Crystal; Space group; System; Method; Result
RhSc4Mg3(110); P4/mmm; d_slab = 11.5 Å; DFT-HSE06; computed E_g 0.00 eV
Rh2BaSb(11-20); R-3m; d_slab = 9.0 Å; DFT-HSE06; VBM depth below vacuum 3.40 eV